LaPdCuSn2 (P2_1/m), Mössbauer hyperfine parameters of 119Sn by r2SCAN -> mean isomer shift δ with respect to CaSnO3 or SnO2 1.76 mm/s
Fe2Sn13 (P-1), Mössbauer hyperfine parameters of 119Sn by r2SCAN -> mean isomer shift δ with respect to CaSnO3 or SnO2 2.36 mm/s
RhPd3Sn2 (Pmc2_1), Mössbauer hyperfine parameters of 119Sn by r2SCAN -> mean isomer shift δ with respect to CaSnO3 or SnO2 1.52 mm/s
Nb3VSn2C2 (P3m1), 119Sn Mössbauer spectrum by r2SCAN -> mean isomer shift δ with respect to CaSnO3 or SnO2 1.99 mm/s
MgNi15Sn4 (P4/mmm), Mössbauer hyperfine parameters of 119Sn by r2SCAN -> mean isomer shift δ with respect to CaSnO3 or SnO2 1.41 mm/s
CaNiSn3 (Cmmm), Mössbauer hyperfine parameters of 119Sn by r2SCAN -> mean isomer shift δ with respect to CaSnO3 or SnO2 1.95 mm/s
La3ZnSn2 (Pnma), Mössbauer hyperfine parameters of 119Sn by r2SCAN -> mean isomer shift δ with respect to CaSnO3 or SnO2 1.85 mm/s
Mn5SnO8 (P1), Mössbauer hyperfine parameters of 119Sn by r2SCAN -> mean isomer shift δ with respect to CaSnO3 or SnO2 0.75 mm/s